First-principles data

[LAK ΔSCF on r²SCAN geometries] amorphous InGaZnO4 (cooled at 270 K/ps), O atom (of a hydroxyl; neighbours In at 2.22 Å (which has 6 O), In at 2.24 Å (3 O), Zn at 2.24 Å (5 O); H at 0.967 Å; 0.97 Å from the defect) at interstitial H (charge -1; as a hydroxyl; nearest metals Zn at 2.5 Å, In at 2.5 Å, In at 2.7 Å, Zn at 2.7 Å and Zn at 2.8 Å) (remark: a learned potential made the glass; the structure isn't a minimum in HSE06; it may ionize in a larger cell; metals trap two of the electrons, and in HSE06 such forms are almost never as stable as charge +1; includes a lasting rearrangement of the glass; without the cell's charged background, about 0.2 eV higher per unit of positive charge): ΔEB(O 1s) with respect to the pristine-film O average = 1.16 eV